First-principles data

We ran DFT (PBE) on HfZr₂TiO₈ (space group P4̄m2, tetragonal) and found that its theoretical energy gap is 2.33 eV.

We ran HSE06@PBE on MgZnO₂ (space group R3m, rhombohedral) (at 3 GPa) and found that its theoretical energy gap is 3.42 eV. When Mg0.5Zn0.5O (alloy) is measured, the band gap is 4.5 eV (film).

We ran DFT (PBE) on Ge₂N₂O (space group Cmc2₁, orthorhombic) (+2% biaxial strain in the (100) plane) and found that its theoretical energy gap is 2.39 eV.

When In₄AlN₃As₂ (space group R3m, rhombohedral) (on the lattice of In4AlN3P2) is calculated with revPBE, the theoretical energy gap is 0.00 eV.